Calculated properties

compound	case	method	remark	result
bare (0001)-oriented cobalt surface	ordered monolayer of the carboxylic acid C12H22O2 (R-COOH → RCOO* + ½ H2, R = undec-10-enyl)	BEEF-vdW on rev-vdW-DF2 geometries	not checked against measurements; a small difference, which magnifies errors	reaction energy ΔE_r per molecule inserted into the monolayer (from 3.81 to 4.76 molecules/nm², negative if downhill) -1.1 eV; reaction energy ΔE_r per molecule inserted into the monolayer (from 4.76 to 5.44 molecules/nm², negative if downhill) 0.0 eV
clean rutile SnO₂(110) slab	ordered monolayer of the amine C10H6F17N (R-NH2 → RNH2*, R = 1H,1H,2H,2H-perfluorodecyl)	rev-vdW-DF2	not checked against measurements; sensitive to the slab's thickness; a small difference, which magnifies errors	reaction energy ΔE_r per molecule inserted into the monolayer (from 1.86 to 2.33 molecules/nm², negative if downhill) -2.7 eV; reaction energy ΔE_r per molecule inserted into the monolayer (from 2.33 to 3.11 molecules/nm², negative if downhill) -1.7 eV
hydroxylated monoclinic ZrO₂(1̄11) at a bridging-OH density of 4.5 nm⁻²	ordered monolayer of the silanetriol C12H28O3Si (O-H* + R-Si(OH)3 → O-Si(OH)2R* + H2O, R = dodecyl)	BEEF-vdW on rev-vdW-DF2 geometries	not checked against measurements; the silanes aren't cross-linked; a small difference, which magnifies errors; at one density or more, includes a rearrangement of the surface; at one density or more, protons moved, so the layer isn't quite the equation's product	reaction energy ΔE_r per molecule inserted into the monolayer (from 2.25 to 4.51 molecules/nm², negative if downhill) -0.3 eV
clean NiAl(110)	ordered monolayer of the phosphonic acid C6H2F5O3P (R-PO(OH)2 → RPO3H* + ½ H2, R = pentafluorophenyl)	rev-vdW-DF2	not checked against measurements; a small difference, which magnifies errors	reaction energy ΔE_r per molecule inserted into the monolayer (from 2.89 to 3.46 molecules/nm², negative if downhill) -2.4 eV; reaction energy ΔE_r per molecule inserted into the monolayer (from 3.46 to 4.33 molecules/nm², negative if downhill) -2.2 eV
clean rutile GeO₂(110) slab	ordered monolayer of the sulfonic acid C8H18O3S (R-SO3H → RSO3* + H*, R = octyl, H* on a surface anion)	r²SCAN+rVV10 on rev-vdW-DF2 geometries	not checked against measurements; sensitive to the slab's thickness; a small difference, which magnifies errors	reaction energy ΔE_r per molecule inserted into the monolayer (from 2.80 to 3.74 molecules/nm², negative if downhill) -1.6 eV
bare Mo₂N(001) in its β phase	ordered monolayer of the carboxylic acid C13H26O2 (R-COOH → RCOO* + ½ H2, R = dodecyl)	BEEF-vdW on rev-vdW-DF2 geometries	not checked against measurements; r2SCAN+rVV10's magnetism here may be an artefact; the uncoated surface has a lower, rebuilt form; a small difference, which magnifies errors	reaction energy ΔE_r per molecule inserted into the monolayer (from 3.69 to 5.54 molecules/nm², negative if downhill) -2.3 eV
clean GaN(101̄0)	ordered monolayer of the sulfonic acid C6H6O3S (R-SO3H → RSO3* + H*, R = phenyl, H* on a surface anion)	BEEF-vdW on rev-vdW-DF2 geometries	not checked against measurements; a small difference, which magnifies errors	reaction energy ΔE_r per molecule inserted into the monolayer (from 2.43 to 3.04 molecules/nm², negative if downhill) -3.6 eV; reaction energy ΔE_r per molecule inserted into the monolayer (from 3.04 to 4.06 molecules/nm², negative if downhill) -2.6 eV
bare (111)-oriented silver surface	ordered monolayer of the phosphonic acid C12H27O3P (R-PO(OH)2 → RPO3H* + ½ H2, R = dodecyl)	optB88-vdW on rev-vdW-DF2 geometries	not checked against measurements; a small difference, which magnifies errors	reaction energy ΔE_r per molecule inserted into the monolayer (from 3.47 to 3.97 molecules/nm², negative if downhill) -3.1 eV
clean rutile TiO₂(110) slab	ordered monolayer of the carboxylic acid C19H38O2 (R-COOH → RCOO* + H*, R = octadecyl, H* on a surface anion)	r²SCAN+rVV10 on rev-vdW-DF2 geometries	not checked against measurements; sensitive to the slab's thickness; a small difference, which magnifies errors	reaction energy ΔE_r per molecule inserted into the monolayer (from 2.61 to 3.49 molecules/nm², negative if downhill) -2.9 eV
α-Al₂O₃(0001) hydroxylated to 15.3 bridge-bonded OH per nm²	ordered monolayer of the aminosilane C15H33NSi (O-H* + R-SiMe2(NMe2) → O-SiMe2R* + HNMe2, R = undec-10-enyl)	BEEF-vdW on rev-vdW-DF2 geometries	not checked against measurements; a small difference, which magnifies errors	reaction energy ΔE_r per molecule inserted into the monolayer (from 2.04 to 2.56 molecules/nm², negative if downhill) -0.8 eV; reaction energy ΔE_r per molecule inserted into the monolayer (from 2.56 to 3.41 molecules/nm², negative if downhill) 4.2 eV
clean MgO(100)	ordered monolayer of the thiol C12H26S (R-SH → RS* + H*, R = dodecyl, H* on a surface anion)	rev-vdW-DF2	not checked against measurements; a small difference, which magnifies errors; at one density or more, protons moved, so the layer isn't quite the equation's product	reaction energy ΔE_r per molecule inserted into the monolayer (from 3.25 to 3.79 molecules/nm², negative if downhill) -1.1 eV; reaction energy ΔE_r per molecule inserted into the monolayer (from 3.79 to 4.55 molecules/nm², negative if downhill) -1.7 eV
clean AlN(101̄0)	ordered monolayer of the phosphonic acid C4H11O3P (R-PO(OH)2 → RPO3H* + H*, R = butyl, H* on a surface anion)	rev-vdW-DF2	not checked against measurements; a small difference, which magnifies errors; at one density or more, protons moved, so the layer isn't quite the equation's product	reaction energy ΔE_r per molecule inserted into the monolayer (from 2.59 to 3.24 molecules/nm², negative if downhill) -6.9 eV